Computed values

With r²SCAN, we obtain for BeCs₄Sb₂ (R3̄m, rhombohedral) (lattice fixed to that of Cs₄BeAs₂) a theoretical E_g (direct) of 1.833 eV. With GLLB-SC, we obtain for chalcopyrite AgInTe₂ (at 1 GPa) a theoretical E_g (direct) of 0.724 eV. As measured, AgInTe2 (I-42d) at ambient pressure has a smallest direct gap of 1.12 eV (300 K, absorption). Calculations on Mg₂N₄SiSn (I4̄2m, tetragonal) (at 8 GPa) with r²SCAN yield a theoretical E_g (direct) of 2.660 eV. With LDA, we obtain for B₄NP₃ (Imm2, orthorhombic) (under biaxial strain of +1% in the (010) plane) (remark: doubtful: the gap is so narrow that the bands may be crossed or inverted) a theoretical E_g (direct) of 0.522 eV. With DD-PBE0, we obtain for FrScSe₂ (P6₃/mmc, hexagonal) a theoretical E_g (direct) of 2.696 eV. Calculations on CaCuFTe (P4/nmm, tetragonal) (under biaxial strain of -1.5% in the (001) plane) with HSE06 yield a theoretical E_g (direct) of 2.735 eV, a strain energy E_s of 2.742 meV per atom and a mean in-plane stress (negative in compression) of -1.562 GPa. Calculations on FInO₃Sr₂ (P4/nmm, tetragonal) (lattice fixed to that of Ba₂InO₃F) with PBEsol yield a theoretical E_g (direct) of 2.526 eV. Calculations on LiZn2InO4 (I-42m) with DD-RSH-CAM yield a theoretical E_g (direct) of 4.125 eV.